DFT results

r²SCAN+rVV10 predicts that Au(100) + 3.0 F/nm² (adsorbed on the bare surface) (simulation cell with a 1.34 nm² cross-section parallel to the surface) has a mean Bader charge (added F bonded to 2 Au) of -0.64 e and a mean F-Au bond length (added F bonded to 2 Au) of 2.185 Å.

r²SCAN+rVV10 predicts that originally adsorbate-free amorphous Al₂O₃ following an uptake of 9.9 HBr per nm² (simulation cell with a 1.11 nm² cross-section parallel to the surface) (remark: a rebuilt layer, which a real surface needn't reach; one patch of a glass that a learned potential made) has a mean Bader charge (added Br bonded to 1 Al) of -0.78 e and a mean Br-Al bond length (added Br bonded to 1 Al) of 2.296 Å.

r²SCAN+rVV10 gives restructured C54 TiSi₂(001) with 15.3 O nm⁻² adsorbed on the initially bare surface (simulation cell with a 1.57 nm² cross-section parallel to the surface) (remark: a rebuilt layer, which a real surface needn't reach) a mean Bader charge (added O bonded to 1 Si and 1 Ti) of -1.45 e, a mean O-Ti bond length (added O bonded to 1 Si and 1 Ti) of 1.850 Å and a mean O-Si bond length (added O bonded to 1 Si and 1 Ti) of 1.605 Å.

r²SCAN+rVV10 predicts that a rearranged form of fluorinated hexagonal La2O3(0001), with F, after adsorbing 6.7 HF per nm² (1.20 nm² cell) (remark: a rebuilt layer, which a real surface needn't reach) has a mean Bader charge (added F bonded to 2 La) of -0.81 e and a mean F-La bond length (added F bonded to 2 La) of 2.420 Å.

r²SCAN+rVV10 gives initially bare anatase TiO2(001), after adsorbing 1.6 HCl per nm² (1.28 nm² cell) (remark: a rebuilt layer, which a real surface needn't reach; the starting surface has a lower form) a mean Bader charge (added Cl bonded to 1 Ti) of -0.60 e and a mean Cl-Ti bond length (added Cl bonded to 1 Ti) of 2.279 Å.

r²SCAN+rVV10 predicts that diamond(100)-(2×1), with one H on each dimer atom, after adsorbing 3.0 HF per nm² (1.01 nm² cell) (remark: a rebuilt layer, which a real surface needn't reach) has a mean Bader charge (added H bonded to 1 F) of 0.75 e and a mean H-F bond length (added H bonded to 1 F) of 0.946 Å.

r²SCAN+rVV10 gives a hydroxylated MgO (111) facet (initially 13.1 bridging OH/nm²) at a surface uptake of 1.1 HCl/nm² (simulation cell with a 0.92 nm² cross-section parallel to the surface) a mean Bader charge (added H bonded to 1 O) of 0.62 e and a mean H-O bond length (added H bonded to 1 O) of 0.977 Å.

r²SCAN+rVV10 predicts that GaN(0001) (initially 0.75 ML NH₂ + 0.25 ML NH₃ filling the Ga top sites) with 5.7 Cl atoms per nm² in place of NH₂ (simulation cell with a 1.05 nm² cross-section parallel to the surface) (remark: the polar slab has an unscreened field) has a mean Bader charge (added Cl bonded to 1 Ga) of -0.64 e and a mean Cl-Ga bond length (added Cl bonded to 1 Ga) of 2.217 Å.

r²SCAN+rVV10 gives HF-adsorbed rutile GeO₂(110) (surface density 3.7 HF nm⁻², no preadsorbed species) (simulation cell with a 1.07 nm² cross-section parallel to the surface) (remark: sensitive to the slab's thickness) a mean Bader charge (added H bonded to 1 O) of 0.65 e and a mean H-O bond length (added H bonded to 1 O) of 0.982 Å.

r²SCAN+rVV10 predicts that initially bare α-MoO3(010), after replacing 0.8 O per nm² by S (simulation cell with a 1.29 nm² cross-section parallel to the surface) (remark: the slab may be too thin) has a mean Bader charge (added S bonded to 1 Mo) of -0.36 e and a mean S-Mo bond length (added S bonded to 1 Mo) of 2.099 Å.

r²SCAN+rVV10 predicts that initially bare Ag(100), after adsorbing 18.1 O per nm² (1.33 nm² cell) (remark: a rebuilt layer, which a real surface needn't reach; the slab may be too thin) has a mean Bader charge (added O bonded to 5 Ag, with at least one of those over 0.6 Å above it) of -1.00 e and a mean O-Ag bond length (added O bonded to 5 Ag, with at least one of those over 0.6 Å above it) of 2.221 Å.

r²SCAN+rVV10 gives initially clean ZrN(100) after adsorption of 7.2 I atoms per nm² (simulation cell with a 0.84 nm² cross-section parallel to the surface) a mean Bader charge (added I bonded to 2 Zr) of -0.53 e and a mean I-Zr bond length (added I bonded to 2 Zr) of 3.028 Å.

r²SCAN+rVV10 predicts that NH₂/H-terminated AlN(101̄0) (NH₂ on every top Al, H on every top N) with 2.2 NH₂ nm⁻² exchanged for Br (simulation cell with a 0.93 nm² cross-section parallel to the surface) has a mean Bader charge (added Br bonded to 1 Al) of -0.79 e and a mean Br-Al bond length (added Br bonded to 1 Al) of 2.344 Å.

r²SCAN+rVV10 predicts that Nb(110) + 19.6 H/nm² (adsorbed on the bare surface) (simulation cell with a 0.92 nm² cross-section parallel to the surface) has a mean Bader charge (added H bonded to 3 Nb) of -0.58 e and a mean H-Nb bond length (added H bonded to 3 Nb) of 2.025 Å.

r²SCAN+rVV10 gives F-covered Si(111) at 1.3 F atoms/nm², starting from the clean (2×2) reconstruction with adatoms and rest atoms (simulation cell with a 1.53 nm² cross-section parallel to the surface) a mean Bader charge (added F bonded to 1 Si) of -0.88 e and a mean F-Si bond length (added F bonded to 1 Si) of 1.607 Å.

r²SCAN+rVV10 gives HBr-covered tetragonal SrTiO₃(001), TiO₂-terminated, at 2.5 HBr per nm², starting from the bare surface (simulation cell with a 1.21 nm² cross-section parallel to the surface) (remark: a rebuilt layer, which a real surface needn't reach) a mean Bader charge (added Br bonded to 1 Ti) of -0.61 e and a mean Br-Ti bond length (added Br bonded to 1 Ti) of 2.473 Å.